CAM-B3LYP predicts that Cu$_{2}$CdGeS$_{2}$Se$_{2}$ [#42] (-3.6% biaxial strain in the (001) plane, other dimensions held) has a calculated electronic band gap of 4.14 eV.
r2SCAN predicts that PtCdF$_{6}$ [#148] has a calculated electronic band gap of 2.83 eV.
HSE06 gives Ba$_{2}$CuAuO$_{4}$ [#123] (-1% biaxial strain in the (100) plane) a calculated electronic band gap of 0.00 eV.
HSE06 gives ScPd$_{5}$As [#123] a calculated electronic band gap of 0.00 eV.
HSE12s predicts that AlInW2O8 [P-3m1] has a calculated electronic band gap of 5.26 eV.
HSE06 predicts that Y$_{2}$HfTi$_{3}$Ir$_{4}$ [#21] (-1.6% uniaxial strain along [100]) has a calculated electronic band gap of 0.00 eV.
LDA gives Pd$_{3}$AgCu$_{2}$ [#123] a calculated electronic band gap of 0.00 eV.
AM05 gives HfSnO4 [Cmmm] (-2.25% biaxial strain in the (100) plane, other dimensions held) a calculated electronic band gap of 2.66 eV.
r2SCAN gives InHHfF$_{6}$ [#1] a calculated electronic band gap of 4.50 eV.
HSE06 predicts that Li2SOH2 [Pmn21] has a calculated electronic band gap of 4.53 eV.
HSE06+D3 gives RuO$_{4}$ [#121] (at 3 GPa) a calculated electronic band gap of 3.47 eV.
r2SCAN gives In$_{4}$Sn$_{2}$TeS [#82] (on the lattice of Ga4Sn2TeS) a calculated electronic band gap of 0.80 eV.